Computed values

ZrMnAu₂Se₄ [Fmm2, No. 42] by optPBE-vdW -> average electron effective mass 0.28 mₑ
Pb₃SnS₈ [R3̄, No. 148] by r²SCAN+rVV10 -> average electron effective mass 0.69 mₑ